First-principles data

| Crystal | Case | Theory | Result |
|---|---|---|---|
| [ZrCl4(H2O)2](aq) | S = 0 state in an octahedral environment | B3LYP-D4/C-PCM with 12 explicit outer waters | mean bond length ⟨Zr–Cl⟩ 2.473 Å; average zirconium–water bond length 2.162 Å; number of H-bonds donated to outer-shell waters 4; count of accepted hydrogen bonds from outer-sphere water 3 |
| aqueous species ZrCl2(OH)3(H2O)⁻ | S = 0 state in an octahedral environment | B3LYP-D4/C-PCM with 12 explicit outer waters | mean bond length ⟨Zr–Cl⟩ 2.632 Å; average Zr–OH bond length 2.019 Å; average zirconium–water bond length 2.269 Å; number of H-bonds donated to outer-shell waters 3; count of accepted hydrogen bonds from outer-sphere water 8 |